Computed values

SrMg11Pd (#12) was studied in r2SCAN meta-GGA (remark: metallic, and in good metals electrons carry most of the heat), where its bulk over shear modulus equals 2.16, its longitudinal sound speed equals 5.10 km/s, its transverse sound speed equals 2.73 km/s, its mean sound speed equals 3.05 km/s, its Debye temperature equals 318 K and its minimum lattice thermal conductivity equals 0.72 W/(m K).

Within r2SCAN meta-GGA, Ta4Nb3Ni6 (R-3m) (remark: metallic, and in good metals electrons carry most of the heat) is found to have a bulk over shear modulus of 2.30, a longitudinal sound speed of 5.39 km/s, a transverse sound speed of 2.83 km/s, a mean sound speed of 3.16 km/s, a Debye temperature of 388 K and a minimum lattice thermal conductivity of 1.0 W/(m K).

Within r2SCAN meta-GGA, RbCd(CO3)F (#188) is found to have a bulk over shear modulus of 2.54, a longitudinal sound speed of 4.15 km/s, a transverse sound speed of 2.11 km/s, a mean sound speed of 2.37 km/s, a Debye temperature of 284 K and a minimum lattice thermal conductivity of 0.76 W/(m K).

Within r2SCAN meta-GGA, Sc4FeGa12 (Im-3m) (remark: metallic, and in good metals electrons carry most of the heat) is found to have a bulk over shear modulus of 1.81, a longitudinal sound speed of 5.03 km/s, a transverse sound speed of 2.84 km/s, a mean sound speed of 3.16 km/s, a Debye temperature of 368 K and a minimum lattice thermal conductivity of 0.91 W/(m K).

Within r2SCAN meta-GGA, La3Ni8In (#160) (remark: metallic, and in good metals electrons carry most of the heat) is found to have a bulk over shear modulus of 3.33, a longitudinal sound speed of 4.30 km/s, a transverse sound speed of 1.99 km/s, a mean sound speed of 2.24 km/s, a Debye temperature of 267 K and a minimum lattice thermal conductivity of 0.74 W/(m K).

Within r²SCAN+rVV10, LiGeTe2 (#2) is found to have a bulk over shear modulus of 1.60, a longitudinal sound speed of 2.88 km/s, a transverse sound speed of 1.68 km/s, a mean sound speed of 1.86 km/s, a Debye temperature of 182 K and a minimum lattice thermal conductivity of 0.37 W/(m K).

NaLiPuCl6 (#163) was studied in r²SCAN+rVV10, where its bulk over shear modulus equals 2.09, its longitudinal sound speed equals 3.20 km/s, its transverse sound speed equals 1.73 km/s, its mean sound speed equals 1.93 km/s, its Debye temperature equals 197 K and its minimum lattice thermal conductivity equals 0.43 W/(m K).

Within r2SCAN meta-GGA, Ir3PtCu2B3 (#38) (remark: metallic, and in good metals electrons carry most of the heat) is found to have a bulk over shear modulus of 2.86, a longitudinal sound speed of 4.98 km/s, a transverse sound speed of 2.43 km/s, a mean sound speed of 2.73 km/s, a Debye temperature of 362 K and a minimum lattice thermal conductivity of 1.1 W/(m K).

CaCuSbTe3 (#11) was studied in r²SCAN+rVV10, where its bulk over shear modulus equals 2.34, its longitudinal sound speed equals 3.28 km/s, its transverse sound speed equals 1.71 km/s, its mean sound speed equals 1.92 km/s, its Debye temperature equals 186 K and its minimum lattice thermal conductivity equals 0.40 W/(m K).

LaNiGaAl (#160) was studied in r2SCAN meta-GGA (remark: metallic, and in good metals electrons carry most of the heat), where its bulk over shear modulus equals 1.75, its longitudinal sound speed equals 4.97 km/s, its transverse sound speed equals 2.83 km/s, its mean sound speed equals 3.15 km/s, its Debye temperature equals 344 K and its minimum lattice thermal conductivity equals 0.80 W/(m K).

Within r2SCAN meta-GGA, Au3As (Pmmn) (remark: metallic, and in good metals electrons carry most of the heat) is found to have a bulk over shear modulus of 3.98, a longitudinal sound speed of 2.67 km/s, a transverse sound speed of 1.16 km/s, a mean sound speed of 1.31 km/s, a Debye temperature of 144 K and a minimum lattice thermal conductivity of 0.38 W/(m K).

Within r2SCAN meta-GGA, BaSc2O4 (Cmcm) is found to have a bulk over shear modulus of 1.98, a longitudinal sound speed of 6.86 km/s, a transverse sound speed of 3.77 km/s, a mean sound speed of 4.20 km/s, a Debye temperature of 526 K and a minimum lattice thermal conductivity of 1.4 W/(m K).

Within r2SCAN meta-GGA, Ba2Ag6In (#164) (remark: metallic, and in good metals electrons carry most of the heat) is found to have a bulk over shear modulus of 3.55, a longitudinal sound speed of 2.99 km/s, a transverse sound speed of 1.35 km/s, a mean sound speed of 1.53 km/s, a Debye temperature of 156 K and a minimum lattice thermal conductivity of 0.37 W/(m K).

Pd5Au2Sn (#139) was studied in r2SCAN meta-GGA (remark: metallic, and in good metals electrons carry most of the heat), where its bulk over shear modulus equals 3.47, its longitudinal sound speed equals 4.15 km/s, its transverse sound speed equals 1.89 km/s, its mean sound speed equals 2.13 km/s, its Debye temperature equals 252 K and its minimum lattice thermal conductivity equals 0.69 W/(m K).

YCu3Te3 (#148) was studied in r2SCAN meta-GGA, where its bulk over shear modulus equals 3.37, its longitudinal sound speed equals 3.31 km/s, its transverse sound speed equals 1.53 km/s, its mean sound speed equals 1.72 km/s, its Debye temperature equals 178 K and its minimum lattice thermal conductivity equals 0.43 W/(m K).

CuBS2 (#4) was studied in r2SCAN meta-GGA, where its bulk over shear modulus equals 2.14, its longitudinal sound speed equals 5.38 km/s, its transverse sound speed equals 2.88 km/s, its mean sound speed equals 3.22 km/s, its Debye temperature equals 382 K and its minimum lattice thermal conductivity equals 0.99 W/(m K).